{"formula": "Mo((CH3)3CN)2(CH3NCH2)(N(CH3)2) adsorbed on Si-terminated tetragonal MoSi2(112)", "xc": "rev-vdW-DF2", "r_max(C–C), adsorbate-internal bonds [Å]": 1.54}
{"formula": "cyclo[CH2CH2CH2CH2CH2] adsorbed on Al-terminated γ-TiAl(110)", "xc": "rev-vdW-DF2", "r_max(C–C), adsorbate-internal bonds [Å]": 1.55}
{"formula": "cyclo[CH2CH2CH2CH2CH2] adsorbate on the Si-terminated (111) surface of NiSi2", "xc": "rev-vdW-DF2", "r_max(C–C), adsorbate-internal bonds [Å]": 1.55}
{"formula": "Co(CH2CHCH) adsorbed on Al/Co-terminated CoAl(110)", "xc": "rev-vdW-DF2", "r_max(C–C), adsorbate-internal bonds [Å]": 1.46}
{"formula": "CH3CH(CH3)CH(CH3)CH3* on mixed Ru/Si-terminated RuSi(110) (CsCl structure)", "xc": "rev-vdW-DF2", "r_max(C–C), adsorbate-internal bonds [Å]": 1.54, "C–H bond distance in the adsorbate [Å]": 1.14}
{"formula": "cyclic surface species cyclo[CH2CH2CH2CH2CH2] on the mixed cobalt/silicon-terminated CoSi(100) face", "xc": "rev-vdW-DF2", "r_max(C–C), adsorbate-internal bonds [Å]": 1.55}
{"formula": "CH3CH2CH2CH3 adsorbed on the Al-terminated RuAl(100) surface", "xc": "rev-vdW-DF2", "r_max(C–C), adsorbate-internal bonds [Å]": 1.53}
{"formula": "Ti(CH3CH(CH2)CH3)F3 surface species on the Al-terminated (110) facet of Al3Ti", "xc": "rev-vdW-DF2", "r_max(C–C), adsorbate-internal bonds [Å]": 1.55, "longest Ti–F bond in the adsorbed species [Å]": 2.02}
{"formula": "adsorbed Al(C5H7O2)Cl2 on the mixed Al–Sc-terminated (111) facet of Al3Sc", "case": "acac: acetylacetonate", "xc": "rev-vdW-DF2", "r_max(C–C), adsorbate-internal bonds [Å]": 1.53, "longest C–O bond in the adsorbed species [Å]": 1.51, "longest Al–Cl bond in the adsorbed species [Å]": 2.26}